First-principles data

Ga-site-doped GaN (P63mc, [Hf]/([Hf]+[Ga]) = 6.25%, N_Hf = 2.7×10²¹ cm⁻³), regularly spaced neutral dopants, constrained to the pristine r2SCAN cell, no SO coupling
functional: HSE06 on r2SCAN geometries
remark: not checked against measurements
spectral weight of the unfolded band at the Fermi surface: 64 %
Hf character of the band at the Fermi surface: 14 %
contribution of the replaced host atom to the band at the Fermi surface before doping: 2.1 %

2H-MoTe2 (P63/mmc) with Sb on 6.25% of the Te sites (1.6×10²¹ cm⁻³), bulk layered crystal, periodic array of neutral dopants, at the undoped r2SCAN+rVV10 lattice, no spin-orbit coupling
functional: TASK on r2SCAN+rVV10 geometries
remark: not checked against measurements; the band is ill-defined at some k-points
spectral weight of the unfolded band at the Fermi surface: 56 %
Sb character of the band at the Fermi surface: 7.8 %
contribution of the replaced host atom to the band at the Fermi surface before doping: 1.2 %